Simulation summary

Formula  Space group  Functional  Magnetic moment per atom [μ_B/atom]
Gd₃AlN  Pm-3m, cubic  r2SCAN  4.36
In2Zr4N3  P-3m1  r2SCAN  0.00
ThSiTe  P-3m1  r2SCAN+rVV10  0.00
PuZrSb  I4/mmm, tetragonal  r2SCAN+rVV10  2.08